harmonic transition-state theory on r²SCAN+rVV10//rev-vdW-DF2 run on dissociation of adsorbed HCO into adsorbed CO and H on W(110) (remark: the same calculation in rev-vdW-DF2 missed its lab check on barriers) finished: log10 of the forward rate constant in s⁻¹ (200 °C) = 4.9, log10 of the forward rate constant in s⁻¹ (300 °C) = 6.5, log10 of the forward rate constant in s⁻¹ (400 °C) = 7.6, log10 of the backward rate constant in s⁻¹ (300 °C, per site at unit coverages) = 3.9
harmonic transition-state theory on rev-vdW-DF2 run on the reaction CHCOH* → CCOH* + H* on Ru(10-15) (remark: this method missed its lab check on barriers) finished: log10 of the forward rate constant in s⁻¹ (200 °C) = 12.0, log10 of the forward rate constant in s⁻¹ (300 °C) = 12.2, log10 of the forward rate constant in s⁻¹ (400 °C) = 12.4, log10 of the backward rate constant in s⁻¹ (300 °C, per site at unit coverages) = 7.1, log10 of the reaction probability per collision from the gas (300 °C) = 0.0
harmonic transition-state theory on optB88-vdW//rev-vdW-DF2 run on dissociation of adsorbed SiHCl into adsorbed SiCl and H on Rh(111) (remark: the same calculation in rev-vdW-DF2 missed its lab check on barriers; the saddle is mainly another motion than the bond's breaking) finished: log10 of the forward rate constant in s⁻¹ (200 °C) = 10.7, log10 of the forward rate constant in s⁻¹ (300 °C) = 11.0, log10 of the forward rate constant in s⁻¹ (400 °C) = 11.3, log10 of the backward rate constant in s⁻¹ (300 °C, per site at unit coverages) = 5.2
harmonic transition-state theory on RPBE//rev-vdW-DF2 run on surface reaction NH3(ads) → NH2(ads) + H(ads) on Cp-covered Mo(110) (2.3 Cp nm⁻²), 1.75 nm² cell finished: log10 of the forward rate constant in s⁻¹ (200 °C) = 6.1, log10 of the forward rate constant in s⁻¹ (300 °C) = 7.2, log10 of the forward rate constant in s⁻¹ (400 °C) = 8.0, log10 of the backward rate constant in s⁻¹ (300 °C, per site at unit coverages) = -0.4
harmonic transition-state theory on optB88-vdW//rev-vdW-DF2 run on the reaction Al(CH3)2* + ScCl3* → Al(CH3)2Cl* + ScCl2* on Al/Sc-terminated Al3Sc(111) (remark: the same calculation in rev-vdW-DF2 missed its lab check on barriers; the saddle is only one stage's, and another may be higher; DFT didn't follow the whole path) finished: log10 of the forward rate constant in s⁻¹ (200 °C, per site at unit coverages) = 1.2, log10 of the forward rate constant in s⁻¹ (300 °C, per site at unit coverages) = 3.1, log10 of the forward rate constant in s⁻¹ (400 °C, per site at unit coverages) = 4.5, log10 of the backward rate constant in s⁻¹ (300 °C, per site at unit coverages) = 9.9
harmonic transition-state theory on r²SCAN+rVV10//rev-vdW-DF2 run on CHCHCH* dissociation into C2H2* and CH* on the Al-terminated θ-CuAl2(001) surface (remark: the same calculation in rev-vdW-DF2 missed its lab check on barriers; a much lower path may exist) finished: log10 of the forward rate constant in s⁻¹ (200 °C) = -2.9, log10 of the forward rate constant in s⁻¹ (300 °C) = -0.1, log10 of the forward rate constant in s⁻¹ (400 °C) = 1.8, log10 of the backward rate constant in s⁻¹ (300 °C, per site at unit coverages) = -1.6
harmonic transition-state theory on rev-vdW-DF2 run on dissociation of adsorbed IrF4 into adsorbed IrF3 and F on Ir(111) (remark: this method missed its lab check on barriers) finished: log10 of the forward rate constant in s⁻¹ (200 °C) = 9.2, log10 of the forward rate constant in s⁻¹ (300 °C) = 9.7, log10 of the forward rate constant in s⁻¹ (400 °C) = 10.1, log10 of the backward rate constant in s⁻¹ (300 °C, per site at unit coverages) = 4.8
harmonic transition-state theory on RPBE//rev-vdW-DF2 run on decomposition of surface-bound Ti(CH3)Cl2 to surface-bound TiCl2 and CH3 on silicon-terminated C54-TiSi2(111) (remark: a pose that displaces a surface atom is lower) finished: log10 of the forward rate constant in s⁻¹ (200 °C) = 13.0, log10 of the forward rate constant in s⁻¹ (300 °C) = 13.1, log10 of the forward rate constant in s⁻¹ (400 °C) = 13.1
harmonic transition-state theory on RPBE//rev-vdW-DF2 run on loss of one I atom from adsorbed SiI2 to the surface, forming SiI* and I*, on Si-terminated MoSi2(112) in the tetragonal phase (remark: a pose with a barely broken bond is lower) finished: log10 of the forward rate constant in s⁻¹ (200 °C) = 11.6, log10 of the forward rate constant in s⁻¹ (300 °C) = 11.7, log10 of the forward rate constant in s⁻¹ (400 °C) = 11.8
harmonic transition-state theory on optB88-vdW//rev-vdW-DF2 run on the reaction Al(CH3)3F* + TaF4* → Al(CH3)2F* + Ta(CH3)F4* on Al-terminated Al3Ta(110) (remark: the same calculation in rev-vdW-DF2 missed its lab check on barriers; the saddle is only one stage's, and another may be higher; DFT didn't follow the whole path) finished: log10 of the forward rate constant in s⁻¹ (200 °C, per site at unit coverages) = 6.3, log10 of the forward rate constant in s⁻¹ (300 °C, per site at unit coverages) = 7.3, log10 of the forward rate constant in s⁻¹ (400 °C, per site at unit coverages) = 8.0, log10 of the backward rate constant in s⁻¹ (300 °C, per site at unit coverages) = 7.5
harmonic transition-state theory on r²SCAN+rVV10//rev-vdW-DF2 run on dissociation of adsorbed Ti(NH)Cl3 into adsorbed Ti(NH)Cl2 and Cl on the N/Ti-terminated TiN(100) surface (remark: the same calculation in rev-vdW-DF2 missed its lab check on barriers) finished: log10 of the forward rate constant in s⁻¹ (200 °C) = 3.3, log10 of the forward rate constant in s⁻¹ (300 °C) = 5.0, log10 of the forward rate constant in s⁻¹ (400 °C) = 6.2, log10 of the backward rate constant in s⁻¹ (300 °C, per site at unit coverages) = 9.4
harmonic transition-state theory on r²SCAN+rVV10//rev-vdW-DF2 run on loss of one I atom from adsorbed SiI3 to the surface, forming SiI2* and I*, on Si-terminated WSi2(112) in the tetragonal phase (remark: the same calculation in rev-vdW-DF2 missed its lab check on barriers) finished: log10 of the forward rate constant in s⁻¹ (200 °C) = 8.2, log10 of the forward rate constant in s⁻¹ (300 °C) = 9.1, log10 of the forward rate constant in s⁻¹ (400 °C) = 9.7
harmonic transition-state theory on RPBE//rev-vdW-DF2 run on the reaction CH3CH2I* → C2H5* + I* on Ni(111) (remark: only an estimate, as no saddle converged) finished: log10 of the forward rate constant in s⁻¹ (200 °C) = 5.4, log10 of the forward rate constant in s⁻¹ (300 °C) = 6.7, log10 of the forward rate constant in s⁻¹ (400 °C) = 7.6, log10 of the backward rate constant in s⁻¹ (300 °C, per site at unit coverages) = -0.3, log10 of the reaction probability per collision from the gas (300 °C) = -8.5
harmonic transition-state theory on optB88-vdW//rev-vdW-DF2 run on Ti(C2H5)I3(a) → TiI3(a) + C2H5(a) at the Al-terminated Al3Ti(110) surface (remark: the same calculation in rev-vdW-DF2 missed its lab check on barriers; the saddle has no imaginary mode on a rigid slab) finished: log10 of the forward rate constant in s⁻¹ (200 °C) = 9.6, log10 of the forward rate constant in s⁻¹ (300 °C) = 10.3, log10 of the forward rate constant in s⁻¹ (400 °C) = 10.7, log10 of the backward rate constant in s⁻¹ (300 °C, per site at unit coverages) = 9.1
harmonic transition-state theory on rev-vdW-DF2 run on the reaction SiI3N(C(CH3)(NCH3))(CH3)* → SiI2N(C(CH3)(NCH3))(CH3)* + I* on Si-terminated CoSi2(111) (remark: this method missed its lab check on barriers; a lower, chelated state may have been missed) finished: log10 of the forward rate constant in s⁻¹ (200 °C) = 10.6, log10 of the forward rate constant in s⁻¹ (300 °C) = 11.0, log10 of the forward rate constant in s⁻¹ (400 °C) = 11.3
harmonic transition-state theory on RPBE//rev-vdW-DF2 run on reaction NiH(tmeda)Cl* → Ni(tmeda)Cl* + H* on Al/Ni-terminated NiAl(110), tmeda: tetramethylethylenediamine (remark: further bonds break past the saddle) finished: log10 of the forward rate constant in s⁻¹ (200 °C) = 8.0, log10 of the forward rate constant in s⁻¹ (300 °C) = 8.9, log10 of the forward rate constant in s⁻¹ (400 °C) = 9.6, log10 of the backward rate constant in s⁻¹ (300 °C, per site at unit coverages) = 10.9
harmonic transition-state theory on rev-vdW-DF2 run on dissociation of adsorbed Cp into adsorbed cyclo[CCHCHCHCH] and an adsorbed H atom on the Si-terminated TaSi2(10-12) surface (remark: this method missed its lab check on barriers) finished: log10 of the forward rate constant in s⁻¹ (200 °C) = 4.6, log10 of the forward rate constant in s⁻¹ (300 °C) = 6.2, log10 of the forward rate constant in s⁻¹ (400 °C) = 7.3, log10 of the backward rate constant in s⁻¹ (300 °C, per site at unit coverages) = 3.4
harmonic transition-state theory on rev-vdW-DF2 run on H atom transfer from adsorbed Ru(C2H5)Cl3 to the Al-terminated RuAl(100) surface, leaving Ru(C2H4)Cl3* (remark: this method missed its lab check on barriers) finished: log10 of the forward rate constant in s⁻¹ (200 °C) = -1.4, log10 of the forward rate constant in s⁻¹ (300 °C) = 1.1, log10 of the forward rate constant in s⁻¹ (400 °C) = 2.8
harmonic transition-state theory on optB88-vdW//rev-vdW-DF2 run on dissociation of adsorbed RhHCl2 into adsorbed RhCl2 and H on the Al/Rh-terminated RhAl(110) surface (remark: the same calculation in rev-vdW-DF2 missed its lab check on barriers) finished: log10 of the forward rate constant in s⁻¹ (200 °C) = 10.0, log10 of the forward rate constant in s⁻¹ (300 °C) = 10.6, log10 of the forward rate constant in s⁻¹ (400 °C) = 10.9, log10 of the backward rate constant in s⁻¹ (300 °C, per site at unit coverages) = 8.2
harmonic transition-state theory on r²SCAN+rVV10//rev-vdW-DF2 run on dissociation of adsorbed SiH2CH2CHCH2 into adsorbed SiHCH2CHCH2 and H on the Ni/Si-terminated NiSi(111) surface (remark: the same calculation in rev-vdW-DF2 missed its lab check on barriers; the barrier may be too low, as DFT didn't follow the whole path) finished: log10 of the forward rate constant in s⁻¹ (200 °C) = 9.7, log10 of the forward rate constant in s⁻¹ (300 °C) = 10.3, log10 of the forward rate constant in s⁻¹ (400 °C) = 10.7
harmonic transition-state theory on r²SCAN+rVV10//rev-vdW-DF2 run on reaction Ir(acac)3* → Ir(acac)2* + acac* on Al/Ir-terminated IrAl(110), acac: acetylacetonate (remark: the same calculation in rev-vdW-DF2 missed its lab check on barriers; DFT didn't follow the whole path) finished: log10 of the forward rate constant in s⁻¹ (200 °C) = 4.3, log10 of the forward rate constant in s⁻¹ (300 °C) = 5.9, log10 of the forward rate constant in s⁻¹ (400 °C) = 7.0, log10 of the backward rate constant in s⁻¹ (300 °C, per site at unit coverages) = -15.8, log10 of the reaction probability per collision from the gas (300 °C) = -2.2